Computed values

Crystal, Symmetry, Case, Method, Remark, Result
reaction HCl* → Cl* + H* on Si-terminated CoSi2(111) precovered with 2.0 Co(Cp) per nm², -, surface cell area 1.49 nm², harmonic transition-state theory on optB88-vdW//rev-vdW-DF2, "the same calculation in rev-vdW-DF2 missed its lab check on clean surfaces' barriers; the barrier may be too low, as DFT didn't follow the whole path; any barrier to entering the layer is left out", "log10 of the reactive sticking probability at 300 °C, assuming no blocking by the layer 0.0"
transition-state structure for vapor-phase formation of Si(OCH3)2(OSiH3)(CH2CH2CH3) and CH3OH from Si(OCH3)3(CH2CH2CH3) and SiH3OH, -, "singlet path; second reactant: a molecular model of a lone silanol, in its smallest model; surface modeled: silica", ωB97X-D3(BJ), -, modulus of the imaginary frequency ω‡ 778 1/cm; Hirshfeld group charge Q of the atoms originating from the first reactant 0.09 e
non-crystalline In–Ga–Zn oxide with [In]:[Ga]:[Zn] = 5:1:3, -, "O atom (bonded to 2 In and 2 Zn; 2.97 Å from the defect) at an O vacancy (charge +2; the missing O was bonded to 3 In; nearest metals In at 2.3 Å, In at 2.6 Å, In at 2.6 Å, Zn at 2.9 Å and In at 2.9 Å)", LAK on r²SCAN geometries, "such values missed their lab check; a learned potential made the glass; the sign means little, as η is near 1", ¹⁷O quadrupolar coupling constant C_Q -1.76 MHz
the reaction CH2CHCHCH2* → CH2CHCHCH* + H* on Ru(10-15), -, -, rev-vdW-DF2, this method missed its lab check, "energy barrier for the surface reaction from the adsorbed initial state 0.91 eV; apparent activation barrier, referenced to the gas-phase reactant -2.26 eV"
AlH2* + CoCl2* → AlH2Cl* + CoCl* on CoAl(110) (Al/Co termination), -, -, harmonic transition-state theory on rev-vdW-DF2, "this method missed its lab check on barriers; the program warned about an electronic state; the saddle is only one stage's, and another may be higher; DFT didn't follow the whole path", "common logarithm of the rate constant of the back reaction in s⁻¹ per site, at 300 °C and unit coverages 2.2"
dimerized Si(100)-(2×1) surface saturated with one H atom per dimer atom, -, "inhibitor layer of ethanol (bound by EtOH → C2H5O* + H*, opening a bond of the surface), 1.18 nm² supercell", HSE06-D3(BJ)//r²SCAN+rVV10, r2SCAN+rVV10 missed its lab check on layers' densities and losses; this layer may not form, "saturation uptake per unit area, until sites run out or further molecules gain over 0.5 eV less than the first 3.4 molecules per nm²"
cubic Ga12 Pd1 Y4, "Im-3m, no. 229", cell and coordinates from the r²SCAN meta-GGA, LAK + Boltzmann transport with a constant mean free path, not checked against measurements, "transverse ordinary magnetoresistance Δρ/ρ_0 (three-axis mean, B × mean free path = 100 T·nm) 7.9 %; transverse ordinary magnetoresistance Δρ/ρ_0 (three-axis mean, B × mean free path = 1000 T·nm) 220 %; longitudinal orbital magnetoresistance Δρ/ρ at Bℓ = 100 T nm, averaged over three axes 4.9 %; longitudinal orbital magnetoresistance Δρ/ρ at Bℓ = 1000 T nm, averaged over three axes 39 %"
ZB gallium monoarsenide, -, "Vac_Ga–Vac_As center, charge +1, spin 1/2, about Cs symmetry, nucleus: As with 4 Ga at 2.45 to 2.47 Å, 4.08 Å from the atom with the most spin, mean of 2 alike", r²SCAN on HSE06 geometries, sensitive to the k-mesh; the isotropic part lacks core polarization; in a test radical the isotropic part was over 25% off the all-electron value, ⁷⁵As isotropic hyperfine coupling constant a_iso 19.4 MHz; axial component T of the As-75 hyperfine tensor (A∥ = a_iso + 2T) 18.4 MHz